Crystal	Symmetry	Case	Theory	Remark	Result
Si-Ge bond breaking by HF(aq) plus H3O⁺(aq) in SiGe modeled as a Si(GeH3)3-GeH3 cluster	-	3 further explicit waters, etchant at 1 mol/L, its parts already together, direct path with no adduct	PBE0-D3(BJ)/SMD//B3LYP-D4	this method missed its lab check	Gibbs energy of the reactant complex relative to the separated reactants (25 °C) 27.2 kJ/mol; Gibbs energy of the transition state relative to the separated reactants (Si-F forms, Si-Ge breaks and 3 H transfers, 25 °C) 155.1 kJ/mol; Gibbs energy of the product complex relative to the separated reactants (25 °C) -0.9 kJ/mol
reaction TiF4* → TiF3* + F* on Al-terminated γ-TiAl(110) precovered with 8.8 CH3 per nm²	-	1.37 nm² cell	harmonic transition-state theory on r2SCAN+rVV10//rev-vdW-DF2	the same calculation in rev-vdW-DF2 missed its lab check on clean surfaces' barriers; the surface itself rearranges; the layer rearranges into a higher form than its reference, and a lower one may exist; the layer has a lower arrangement that the search missed; the barrier may be too high, as the path starts above the reactants' lowest state; the search may have missed a lower arrangement of the layer; may include a further rebuilding of the surface; the layer is metastable; the slab's lower magnetic state isn't used; may be too fast, as any rise to the separated fragments isn't counted	log10 of the forward rate constant in s⁻¹ (200 °C) -1.2; log10 of the forward rate constant in s⁻¹ (300 °C) 1.3; log10 of the forward rate constant in s⁻¹ (400 °C) 3.0
beta-Ga2O3	C2/m	Zn on Ga's site next to interstitial H, in its lowest form at each charge	HSE06	the supercell may bias an open shell's anisotropy; not checked against measurements	lowest principal value of the elastic dipole (positive if it expands the crystal) (charge +1, Fermi level at the valence band top) 5.8 eV; middle principal value of the elastic dipole (positive if it expands the crystal) (charge +1, Fermi level at the valence band top) 6.3 eV; highest principal value of the elastic dipole (positive if it expands the crystal) (charge +1, Fermi level at the valence band top) 9.7 eV
3C-silicon carbide	-	Au atom occupying a C lattice site (AuC), charge +3	PBEsol (partly with r2SCAN force constants) + T-matrix	not checked against measurements; the defect's scattering is probably a little low; a charged defect's resonance can depend on the cell's size; from a small supercell, whose images affect the defect strongly	lowest resonant phonon-scattering frequency (sharp or broad, from the scattering phase shifts) 2.3 THz
cubic indium sesquioxide	-	F–vacancy defect pair (FO–VIn), on the In site with 6 O neighbours at a mean 2.19 Å, net spin 1 μB at charge +1 and 0 μB at charge 0	r2SCAN + one-dimensional multiphonon theory with HSE06 coupling	one charge is never the lowest (negative U); a lower electronic state was found; the host also self-traps holes; from an extrapolated curve; such values missed their lab check badly, and real capture can be far faster	direct multiphonon capture cross-section at 300 K (hole capture at charge 0) 7.9e-15 cm²
reaction Ni(CH2CHCH2)(Cp)* → Ni(Cp)* + CH2CHCH2* on Al/Ni-terminated NiAl(110) precovered with 12.8 Al per nm²	-	0.94 nm² cell	harmonic transition-state theory on optB88-vdW//rev-vdW-DF2	the same calculation in rev-vdW-DF2 missed its lab check on clean surfaces' barriers; the barrier may be far too high, as the path may not begin at the reactant's lowest pose; the surface itself rearranges; may be too fast, as any rise to the separated fragments isn't counted	log10 of the reaction probability per collision from the gas (300 °C) -0.1
clean (001) surface of tetragonal, β-Mo2N-structured W2N	-	ordered monolayer of the thiol C4H10S (R-SH → RS* + ½ H2, R = butyl), 5.46 molecules per nm², 1 per cell	rev-vdW-DF2	this kind of calculation missed its lab check; such tilts were far too large	tilt of the tails from the surface normal 26 degrees
β-silicon nitride	-	Mg–Si defect pair (MgSi–SiN), on the N site with 3 Si neighbours at a mean 1.74 Å, net spin 1 μB at charge -2 and 0 μB at charge -3	HISS	the pair isn't bound at some charges; such values missed their lab check	emission width at 0 K (hole capture at charge -3) 0.58 eV
neutral complex [ReO3(C6H5O2)(H2O)] in water	-	octahedral, singlet, ligand bound by 1 phenolic O and 1 phenolic OH, protonated at coordinated phenolic O; ligand, in any protonation state: catecholate	B3LYP-D4/C-PCM with 12 explicit outer waters	a species often fell apart among outer waters	mean bond length from Re to the ligand's phenolic O 1.994 Å; mean bond length from Re to the ligand's phenolic OH 2.247 Å; mean bond length from Re to oxo 1.727 Å; mean bond length from Re to water 2.251 Å; number of hydrogen bonds donated to the outer waters 3; number of hydrogen bonds accepted from the outer waters 2
Al2O3 layer on the (0001) surface of Al0.25Ga0.75N	-	Ga atom (bonded to 3 N at 1.90 to 1.92 Å and 1 F at 1.98 Å; bonded to the added F; 1.2 Å into the Al0.25Ga0.75N from the interface at the Ga face (0001) of Al0.25Ga0.75N) at an O vacancy with added F (charge +1; 0.8 Å into the amorphous Al2O3 from the interface at the Ga face (0001) of Al0.25Ga0.75N) in a stack	PBEsol ΔSCF on HSE06 geometries	atoms' shifts narrowly missed their lab check; one small model of the interface; the glass has partly ordered	core-level Ga 2p binding-energy shift (relative to the same atom without the defect) 1.00 eV; initial-state part of the Ga 2p shift (relative to the same atom without the defect) 1.01 eV; final-state (screening) part of the Ga 2p shift (relative to the same atom without the defect) -0.01 eV
symmetrically dimerized bare diamond(100)(2×1) surface	-	C atom (in C2H5O; bonded to 2 H, O and C) of reacted EtOH (split into C2H5O (on C) and H (on C)), coverage 0.99 per nm²	r2SCAN+rVV10	other products may be lower	bond length C-H 1.10 Å; bond length C-O 1.43 Å; bond length C-C 1.51 Å; height above the adsorbate-free surface's top heavy atom 2.3 Å
interstitial H in amorphous In-W-Zn oxide (In:W:Zn = 3:1:2)	-	155-atom sample no. 2, Fermi level at the conduction band minimum, against ½H2	HISS	a learned potential made the glass; not checked against measurements	formation energy at the most stable site (charge +1) -0.30 eV; formation energy at the most stable site (charge -1, counting only the hydride at -1) -0.52 eV
the reaction Ni(CH2CHCH2)(Cp)* → Ni(CH2CHCH2)* + (Cp)* on Si-terminated NiSi2(111) precovered with 5.2 H per nm²	-	1.15 nm² cell	harmonic transition-state theory on r2SCAN+rVV10//rev-vdW-DF2	the same calculation in rev-vdW-DF2 missed its lab check on clean surfaces' barriers; DFT didn't follow the whole path; may be too fast, as any rise to the separated fragments isn't counted	log10 of the forward rate constant in s⁻¹ (200 °C) 6.7; log10 of the forward rate constant in s⁻¹ (300 °C) 7.9; log10 of the forward rate constant in s⁻¹ (400 °C) 8.8; log10 of the reaction probability per collision from the gas (300 °C, if the layer doesn't block it) 0.0
Zn2SnO4	P4122	Ba on Sn's site	r²SCAN	-	unpaired electrons (charge +3) 1; unpaired electrons (charge +1) 1; unpaired electrons (charge -1) 1; unpaired electrons (charge -2) 0.0; local moment on the Ba atom (charge +3, in its PAW sphere) 0.01 μB; local moment on the Ba atom (charge +1, in its PAW sphere) 0.00 μB
cubic SrTiO3 (Pm-3m) with Sn at 6.25% of the Ti positions and a dopant density of 1.0 × 10²¹ /cm³	-	periodic array of neutral dopants, at the undoped r2SCAN lattice, no spin-orbit coupling	HSE06 on r2SCAN geometries	not checked against measurements; forms that distort the whole host were lower	shift of the valence band edge on doping (aligned at the host's cores) -0.028 eV; spectral weight kept by the valence band edge 100 %; share of the valence band edge on Sn 0.0 %; shift of the conduction band edge on doping (aligned at the host's cores) 0.065 eV; spectral weight kept by the conduction band edge 76 %; share of the conduction band edge on Sn 0.1 %
single NbOCl2 sheet adopting the NbOI2 crystal structure	-	at -1% biaxial strain, relaxed from a polar start	r²SCAN	not checked against measurements	valence band maximum relative to the vacuum above -6.313 eV; conduction band minimum relative to the vacuum above -5.241 eV